DFT results

[r2SCAN] α-YSF (space group P4/nmm): calculated minimum vertical gap between the valence and conduction bands = 1.77 eV
[r2SCAN] GaAlO3 (space group R-3): average volume per atom = 9 Å^3/atom
[r2SCAN+rVV10] niobium dioxide bromide (001) surface (space group P21/m): IE (semilocal DFT) = 7.40 eV, semilocal electron affinity χ = E_vac − E_C = 5.44 eV
[G₀W₀@r2SCAN] RhBO3 (space group R-3c), start: r²SCAN: smallest direct quasiparticle gap from G0W0 on top of r2SCAN = 2.81 eV, difference between the direct and fundamental band gaps (G0W0 from r2SCAN) = 0.03 eV
[r2SCAN] Pt4PbP (space group P4/nmm): average volume per atom = 17 Å^3/atom
[VASP (PBEsol with hybrid band edges)] 4H-SiC, doped with 10^18.3 cm⁻³ Al, grown at 1800 °C with anion share 1: log10 of the hole concentration in cm⁻³ = 16.09, acceptor ionization energy E_A = 0.354 eV, log10 of the number of compensating elementary charges per cm³ = 13.97, supersaturation in energy terms = -1.10 eV
[HSE06+D3] β-cuprous iodide (space group P-3m1): calculated minimum vertical gap between the valence and conduction bands = 2.96 eV, calculated density = 6.25 g/cm^3, energy relative to competing phases = 7 meV per atom [experiment: CuI (marshite, zincblende, F-43m): density = 5.69 g/cm³; CuI (zincblende, F-43m): band gap = 3.1 eV]
[r2SCAN] LaPd (space group Cmcm), H at an interstitial site: binding energy of a single interstitial H atom = 0.66 eV, lattice volume expansion due to a single hydrogen interstitial = 1.6 Å^3, change in total magnetization of the cell upon insertion of one H atom = 0.00 μ_B
[PBE] CsY2Ga6 (space group P6/mmm): average volume per atom = 25 Å^3/atom
[r2SCAN] SrGa4O7 (space group C2/c): E_form = -2.3 eV per atom
[HSE06] Si2(CN2)N2 (space group Aea2): calculated minimum vertical gap between the valence and conduction bands = 5.83 eV
[r2SCAN+rVV10] CdAlAsSe (space group R3m): E_form = -0.7 eV per atom
[r2SCAN] Ca3N2 (space group R-3c): E_form = -0.9 eV per atom [experiment: Ca3N2 (Ia-3): formation enthalpy = -103.2 kcal/mol]
[our DFT code (PBE)] Σ5(310) grain boundary in copper with co-segregated boron and vanadium: interfacial separation energy = 2.95 J/m^2, solute segregation energy = -1.04 eV per solute, grain boundary embrittling potency = -0.382 eV per solute
[r2SCAN+rVV10] MgHgO2 (10-10) surface (space group P63/mmc): IE (semilocal DFT) = 6.37 eV, semilocal electron affinity χ = E_vac − E_C = 4.06 eV
[VASP (PBE+U)] Li–O in GaN: defect energy level relative to the valence band maximum = 0.8984 eV, capture barrier for holes = 0.0778 eV, log₁₀ of the hole capture constant c_p = -5.42 cm³/s, radiative electron capture rate constant = 0.190 10⁻¹³ cm³/s